First-principles data

| compound | symmetry | case | method | remark | result |
|---|---|---|---|---|---|
| ordered NiSi₀.₇₅Ge₀.₂₅ | Pm, No. 6 | uniaxially strained by +2% along [100] | PBEsol | doubtful: the k-mesh, or the interpolation on it, may be too coarse | density of states within about 0.2 eV of the Fermi energy 0.260 states/eV per atom |
| SnTi2O6 | C2 | - | rigid-ion Morse (force field) | doubtful: this method may have relaxed the cell to another structure than the given one | volume per atom 20.7 Å³ per atom |
| Cs₆V₂O₇ | P2₁/c, No. 14 | - | PBE+U | - | a 7.311 Å; b lattice parameter 10.07 Å; cell length c 12.48 Å; β (conventional cell) 125.3 deg |
| KNa₂LiO₂ | I4mm, No. 107 | - | PBEsol+D4 | - | wavenumber of the lowest-lying optical phonon at the Brillouin zone centre (negative if imaginary) 50.58 cm-1 |